## the gas-phase reaction SiCp(NMe2)3 → SiCp(NMe2)2 + NMe2
a collision-limit estimate on PBE0-D3(BJ) results
remark: not checked against measurements
log10 k<sub>∞</sub> (s⁻¹), upper bound, 200 °C: -20.9
log10 k<sub>∞</sub> (s⁻¹), upper bound, 300 °C: -13.6
log10 k<sub>∞</sub> (s⁻¹), upper bound, 400 °C: -8.5

## gas-phase reaction Ti(MeCp)Br3 → Ti(MeCp)Br2 + Br
a collision-limit estimate on r2SCAN-D4//PBE0-D3(BJ) results
remark: not checked against measurements
log10 k<sub>∞</sub> (s⁻¹), upper bound, 200 °C: -16.8
log10 k<sub>∞</sub> (s⁻¹), upper bound, 300 °C: -10.9
log10 k<sub>∞</sub> (s⁻¹), upper bound, 400 °C: -6.7

## gas-phase reaction MoCl3(OiPr)2 → MoCl3(OiPr) + OiPr
a collision-limit estimate on PBE0-D3(BJ) results
remark: not checked against measurements
log10 k<sub>∞</sub> (s⁻¹), upper bound, 200 °C: -7.7
log10 k<sub>∞</sub> (s⁻¹), upper bound, 300 °C: -2.8
log10 k<sub>∞</sub> (s⁻¹), upper bound, 400 °C: 0.6

## gas-phase reaction Cr(C2Me2)(CO)5 → Cr(C2Me2)(CO)4 + CO, C2Me2: 2-butyne
a collision-limit estimate on r2SCAN-D4//PBE0-D3(BJ) results
remark: not checked against measurements
log10 k<sub>∞</sub> (s⁻¹), upper bound, 200 °C: 9.2
log10 k<sub>∞</sub> (s⁻¹), upper bound, 300 °C: 10.6
log10 k<sub>∞</sub> (s⁻¹), upper bound, 400 °C: 11.6

## gas-phase reaction CuCp → Cu + Cp
a collision-limit estimate on r2SCAN-D4//PBE0-D3(BJ) results
remark: not checked against measurements
log10 k<sub>∞</sub> (s⁻¹), upper bound, 200 °C: -6.7
log10 k<sub>∞</sub> (s⁻¹), upper bound, 300 °C: -2.5
log10 k<sub>∞</sub> (s⁻¹), upper bound, 400 °C: 0.4

## gas-phase reaction IrCp(C2Me2)(CO) → IrCp(C2Me2) + CO, C2Me2: 2-butyne
a collision-limit estimate on r2SCAN-D4//PBE0-D3(BJ) results
remark: not checked against measurements
log10 k<sub>∞</sub> (s⁻¹), upper bound, 200 °C: 3.3
log10 k<sub>∞</sub> (s⁻¹), upper bound, 300 °C: 5.8
log10 k<sub>∞</sub> (s⁻¹), upper bound, 400 °C: 7.6

## gas-phase reaction MgCp(OiPr) → MgCp + OiPr
a collision-limit estimate on CCSD(T)//PBE0-D3(BJ) results
remark: not checked against measurements
log10 k<sub>∞</sub> (s⁻¹), upper bound, 200 °C: -27.6
log10 k<sub>∞</sub> (s⁻¹), upper bound, 300 °C: -19.7
log10 k<sub>∞</sub> (s⁻¹), upper bound, 400 °C: -14.1

## the gas-phase reaction [Cd(OiPr)2]2 → 2 Cd(OiPr)2
a collision-limit estimate on PBE0-D3(BJ) results
remark: not checked against measurements
log10 k<sub>∞</sub> (s⁻¹), upper bound, 200 °C: 3.2
log10 k<sub>∞</sub> (s⁻¹), upper bound, 300 °C: 6.1
log10 k<sub>∞</sub> (s⁻¹), upper bound, 400 °C: 8.2

## the gas-phase reaction YCp2(NEt2) → YCp2 + NEt2
a collision-limit estimate on r2SCAN-D4//PBE0-D3(BJ) results
remark: not checked against measurements
log10 k<sub>∞</sub> (s⁻¹), upper bound, 200 °C: -15.9
log10 k<sub>∞</sub> (s⁻¹), upper bound, 300 °C: -9.6
log10 k<sub>∞</sub> (s⁻¹), upper bound, 400 °C: -5.2

## gas-phase reaction RhCp(C4H6) → Rh(C4H6) + Cp, C4H6: butadiene
a collision-limit estimate on PBE0-D3(BJ) results
remark: not checked against measurements
log10 k<sub>∞</sub> (s⁻¹), upper bound, 200 °C: -25.8
log10 k<sub>∞</sub> (s⁻¹), upper bound, 300 °C: -17.6
log10 k<sub>∞</sub> (s⁻¹), upper bound, 400 °C: -11.9

## gas-phase reaction Nb(OH)5 → Nb(OH)4 + OH
a collision-limit estimate on PBE0-D3(BJ) results
remark: not checked against measurements
log10 k<sub>∞</sub> (s⁻¹), upper bound, 200 °C: -25.5
log10 k<sub>∞</sub> (s⁻¹), upper bound, 300 °C: -17.8
log10 k<sub>∞</sub> (s⁻¹), upper bound, 400 °C: -12.5

## gas-phase reaction BMe → B + Me
a collision-limit estimate on r2SCAN-D4//PBE0-D3(BJ) results
remark: not checked against measurements
log10 k<sub>∞</sub> (s⁻¹), upper bound, 200 °C: -23.9
log10 k<sub>∞</sub> (s⁻¹), upper bound, 300 °C: -16.8
log10 k<sub>∞</sub> (s⁻¹), upper bound, 400 °C: -11.8

## gas-phase reaction AlH3(py) → AlH3 + pyridine, py: pyridine
a collision-limit estimate on CCSD(T)//PBE0-D3(BJ) results
remark: not checked against measurements
log10 k<sub>∞</sub> (s⁻¹), upper bound, 200 °C: 2.7
log10 k<sub>∞</sub> (s⁻¹), upper bound, 300 °C: 5.1
log10 k<sub>∞</sub> (s⁻¹), upper bound, 400 °C: 6.8

## gas-phase reaction CF3 → CF2 + F
a collision-limit estimate on CCSD(T)//PBE0-D3(BJ) results
remark: not checked against measurements
log10 k<sub>∞</sub> (s⁻¹), upper bound, 200 °C: -21.1
log10 k<sub>∞</sub> (s⁻¹), upper bound, 300 °C: -14.4
log10 k<sub>∞</sub> (s⁻¹), upper bound, 400 °C: -9.7

## gas-phase reaction AlCl(NMe2)2 → Al(NMe2)2 + Cl
a collision-limit estimate on PBE0-D3(BJ) results
remark: not checked against measurements
log10 k<sub>∞</sub> (s⁻¹), upper bound, 200 °C: -37.8
log10 k<sub>∞</sub> (s⁻¹), upper bound, 300 °C: -28.2
log10 k<sub>∞</sub> (s⁻¹), upper bound, 400 °C: -21.5

## gas-phase reaction Ca(triaz)2 → Ca(triaz) + triaz, triaz: 1,3-diisopropyltriazenido
a collision-limit estimate on PBE0-D3(BJ) results
remark: not checked against measurements
log10 k<sub>∞</sub> (s⁻¹), upper bound, 200 °C: -24.1
log10 k<sub>∞</sub> (s⁻¹), upper bound, 300 °C: -16.2
log10 k<sub>∞</sub> (s⁻¹), upper bound, 400 °C: -10.7

## gas-phase reaction CH2Cl2 → CH2Cl + Cl
a collision-limit estimate on CCSD(T)//PBE0-D3(BJ) results
remark: not checked against measurements
log10 k<sub>∞</sub> (s⁻¹), upper bound, 200 °C: -18.4
log10 k<sub>∞</sub> (s⁻¹), upper bound, 300 °C: -12.1
log10 k<sub>∞</sub> (s⁻¹), upper bound, 400 °C: -7.7

## the gas-phase reaction LaCp2Br → LaCp2 + Br
a collision-limit estimate on r2SCAN-D4//PBE0-D3(BJ) results
remark: not checked against measurements
log10 k<sub>∞</sub> (s⁻¹), upper bound, 200 °C: -35.2
log10 k<sub>∞</sub> (s⁻¹), upper bound, 300 °C: -26.4
log10 k<sub>∞</sub> (s⁻¹), upper bound, 400 °C: -20.1

## the gas-phase reaction Sn(SMe)4 → Sn(SMe)3 + SMe
a collision-limit estimate on ωB97M(2)//PBE0-D3(BJ) results
remark: not checked against measurements
log10 k<sub>∞</sub> (s⁻¹), upper bound, 200 °C: -11.3
log10 k<sub>∞</sub> (s⁻¹), upper bound, 300 °C: -5.8
log10 k<sub>∞</sub> (s⁻¹), upper bound, 400 °C: -2.0

## gas-phase reaction Rh(thd)(CO)2 → Rh(thd)(CO) + CO, thd: 2,2,6,6-tetramethyl-3,5-heptanedionato
a collision-limit estimate on ωB97M(2)//PBE0-D3(BJ) results
remark: not checked against measurements
log10 k<sub>∞</sub> (s⁻¹), upper bound, 200 °C: -6.3
log10 k<sub>∞</sub> (s⁻¹), upper bound, 300 °C: -2.0
log10 k<sub>∞</sub> (s⁻¹), upper bound, 400 °C: 1.1

## gas-phase reaction YCp2(SiMe3) → YCp2 + SiMe3
a collision-limit estimate on ωB97M(2)//PBE0-D3(BJ) results
remark: not checked against measurements
log10 k<sub>∞</sub> (s⁻¹), upper bound, 200 °C: -8.3
log10 k<sub>∞</sub> (s⁻¹), upper bound, 300 °C: -3.5
log10 k<sub>∞</sub> (s⁻¹), upper bound, 400 °C: -0.2

## gas-phase reaction BiPhCl2 → BiCl2 + Ph
a collision-limit estimate on ωB97M(2)//PBE0-D3(BJ) results
remark: not checked against measurements
log10 k<sub>∞</sub> (s⁻¹), upper bound, 200 °C: -9.0
log10 k<sub>∞</sub> (s⁻¹), upper bound, 300 °C: -4.1
log10 k<sub>∞</sub> (s⁻¹), upper bound, 400 °C: -0.6

## the gas-phase reaction ScCl2I → ScCl2 + I
a collision-limit estimate on ωB97M-V//PBE0-D3(BJ) results
remark: not checked against measurements; unsure, as CCSD(T) disagrees
log10 k<sub>∞</sub> (s⁻¹), upper bound, 200 °C: -20.1
log10 k<sub>∞</sub> (s⁻¹), upper bound, 300 °C: -13.8
log10 k<sub>∞</sub> (s⁻¹), upper bound, 400 °C: -9.3

## gas-phase reaction SiH3(NH2) → SiH2(NH2) + H
a collision-limit estimate on CCSD(T)//PBE0-D3(BJ) results
remark: not checked against measurements
log10 k<sub>∞</sub> (s⁻¹), upper bound, 200 °C: -25.3
log10 k<sub>∞</sub> (s⁻¹), upper bound, 300 °C: -18.0
log10 k<sub>∞</sub> (s⁻¹), upper bound, 400 °C: -12.8

## gas-phase reaction SnCl(NMe2)3 → SnCl(NMe2)2 + NMe2
a collision-limit estimate on CCSD(T)//PBE0-D3(BJ) results
remark: not checked against measurements; the program warned about an electronic state
log10 k<sub>∞</sub> (s⁻¹), upper bound, 200 °C: -9.3
log10 k<sub>∞</sub> (s⁻¹), upper bound, 300 °C: -4.0
log10 k<sub>∞</sub> (s⁻¹), upper bound, 400 °C: -0.3

## gas-phase reaction Sn(NEtMe)2 → Sn(NEtMe) + NEtMe
a collision-limit estimate on r2SCAN-D4//PBE0-D3(BJ) results
remark: not checked against measurements
log10 k<sub>∞</sub> (s⁻¹), upper bound, 200 °C: -4.7
log10 k<sub>∞</sub> (s⁻¹), upper bound, 300 °C: -0.3
log10 k<sub>∞</sub> (s⁻¹), upper bound, 400 °C: 2.8

## the gas-phase reaction AsHMe2 → AsMe2 + H
a collision-limit estimate on r2SCAN-D4//PBE0-D3(BJ) results
remark: not checked against measurements
log10 k<sub>∞</sub> (s⁻¹), upper bound, 200 °C: -15.9
log10 k<sub>∞</sub> (s⁻¹), upper bound, 300 °C: -10.2
log10 k<sub>∞</sub> (s⁻¹), upper bound, 400 °C: -6.2

## gas-phase reaction Pb(NH2)2 → Pb(NH2) + NH2
a collision-limit estimate on PBE0-D3(BJ) results
remark: not checked against measurements
log10 k<sub>∞</sub> (s⁻¹), upper bound, 200 °C: -9.9
log10 k<sub>∞</sub> (s⁻¹), upper bound, 300 °C: -5.2
log10 k<sub>∞</sub> (s⁻¹), upper bound, 400 °C: -1.9

## gas-phase reaction Si(OH)4 → Si(OH)3 + OH
a collision-limit estimate on r2SCAN-D4//PBE0-D3(BJ) results
remark: not checked against measurements
log10 k<sub>∞</sub> (s⁻¹), upper bound, 200 °C: -41.5
log10 k<sub>∞</sub> (s⁻¹), upper bound, 300 °C: -31.0
log10 k<sub>∞</sub> (s⁻¹), upper bound, 400 °C: -23.6

## the gas-phase reaction NbF4(OtBu) → NbF4 + OtBu
a collision-limit estimate on r2SCAN-D4//PBE0-D3(BJ) results
remark: not checked against measurements
log10 k<sub>∞</sub> (s⁻¹), upper bound, 200 °C: -24.6
log10 k<sub>∞</sub> (s⁻¹), upper bound, 300 °C: -16.8
log10 k<sub>∞</sub> (s⁻¹), upper bound, 400 °C: -11.4

## the gas-phase reaction PMe2(NH2) → PMe2 + NH2
a collision-limit estimate on r2SCAN-D4//PBE0-D3(BJ) results
remark: not checked against measurements
log10 k<sub>∞</sub> (s⁻¹), upper bound, 200 °C: -16.3
log10 k<sub>∞</sub> (s⁻¹), upper bound, 300 °C: -10.3
log10 k<sub>∞</sub> (s⁻¹), upper bound, 400 °C: -6.1

## gas-phase reaction HfMe(OMe)3 → HfMe(OMe)2 + OMe
a collision-limit estimate on CCSD(T)//PBE0-D3(BJ) results
remark: not checked against measurements
log10 k<sub>∞</sub> (s⁻¹), upper bound, 200 °C: -38.2
log10 k<sub>∞</sub> (s⁻¹), upper bound, 300 °C: -28.1
log10 k<sub>∞</sub> (s⁻¹), upper bound, 400 °C: -20.9